First-principles data

r2SCAN+rVV10 run on GeS2 in the amorphous state, one Xe atom, at one cell's bottleneck, centred 2.39 Å from the nearest atom of the undisturbed glass, closest contact Xe to S 3.21 Å, at the transition state (remark: a learned potential made the glass; the top is approximate, as no saddle converged) finished: net atomic charge on Xe (Bader) = 0.03 e, maximum atomic displacement of the glass = 1.29 angstrom, glass deformation energy E_def = 0.72 eV